First-principles data

With harmonic transition-state theory on optB88-vdW//rev-vdW-DF2, we obtain for Co(CH2CHCH2)* + H* → Co* + CH3CHCH2* on Co(0001) (remark: the same calculation in rev-vdW-DF2 missed its lab check on barriers) a log10 of the forward rate constant in s⁻¹ at 200 °C, per site at unit coverages of 1.4, a log10 of the forward rate constant in s⁻¹ at 300 °C, per site at unit coverages of 3.5, a log10 of the forward rate constant in s⁻¹ at 400 °C, per site at unit coverages of 5.0 and a log10 of the site-normalized backward rate constant in s⁻¹ at unit coverages, 300 °C of 5.1.

Calculations on an interstitial O2 molecule in amorphous In-Zn oxide (In:Zn = 5:1) (charge -1, as a superoxide ion, with O bonded to Zn at 2.06 Å, and O bonded to Zn at 2.09 Å, In at 2.37 Å) with r2SCAN (remark: a learned potential made the glass) yield a distance between the two bonded oxygen atoms of 1.328 Å, a highest harmonic vibrational frequency of the defect atoms (host fixed) of 1164 cm-1 and a ⟨q_Bader⟩ of those O atoms of -0.40 e.

Calculations on randomly distributed substitutional Al on Mo sites in rhombohedral Al5 Mo1 (space group No. 167) (38% of Mo sites, equivalent to 6.2 per 100 total lattice sites) with r2SCAN on PBEsol geometries yield a DOS at EF of 0.35 states/(eV atom).

With r2SCAN + Boltzmann transport with a constant mean free path, we obtain for CaMg2 (space group P63/mmc) (r2SCAN structure) (remark: this method missed its lab check; the bands' parts of the mean Hall coefficient nearly cancel, so unequal scattering could change even its sign) a low-field Hall coefficient R0 for H ∥ a at T = 295 K of 3.46 ×10⁻¹⁰ m³/C, a low-field ordinary RH (295 K, H ∥ c) of 2.42 ×10⁻¹⁰ m³/C and an ordinary RH at 295 K (low-field limit, directional average, negative if electron-like) of 3.11 ×10⁻¹⁰ m³/C.

Calculations on MoF6 on a (2×1)-O overlayer at threefold hollows on W(110), θ_O = 1/2 ML (not dissociated, surface concentration 0.88E14 cm-2) with r2SCAN+rVV10 (remark: not checked against measurements; at best metastable, as a reacted form is lower in r2SCAN+rVV10) yield an E_ads (negative for stable adsorption) of -1.83 eV.

With HSE06 + Boltzmann transport with a constant mean free path, we obtain for tetragonal Cu4 Se3 Tl1 (space group No. 123) (DFT-r2SCAN optimised crystal structure) (remark: the same calculation in r2SCAN missed its lab check; the mean Hall coefficient's sign depends on the scattering that is assumed; so anisotropic that a polycrystal's value can lie far from the mean) a low-field Hall coefficient R0 for H ∥ a at T = 295 K of 3.47 ×10⁻¹⁰ m³/C, a low-field ordinary RH (295 K, H ∥ c) of 7.50 ×10⁻¹⁰ m³/C and an ordinary RH at 295 K (low-field limit, directional average, negative if electron-like) of 4.81 ×10⁻¹⁰ m³/C.

With rev-vdW-DF2, we obtain for an adlayer of CH3 on Mo/N-terminated β-Mo2N(001) (1.08 nm² cell) a work function at an adsorbate density of 0.9 nm⁻² of 4.05 eV, a mean Bader partial charge summed over each adsorbate, at 0.9 adsorbates per square nanometer of -0.45 e, a work function at an adsorbate density of 2.8 nm⁻² of 3.96 eV, a mean Bader partial charge summed over each adsorbate, at 2.8 adsorbates per square nanometer of -0.45 e, a work function at an adsorbate density of 4.6 nm⁻² of 3.77 eV and a mean Bader partial charge summed over each adsorbate, at 4.6 adsorbates per square nanometer of -0.45 e.

Calculations on a Pd interstitial defect in cubic Y2O3 (space group No. 206) with DD-RSH-CAM (remark: a further charge may be stable; a lower state may be missing; the carriers may be the host's own; a charge may not be stable; this method missed its lab check) yield a lowest value of q among the stable charge states of -3 e.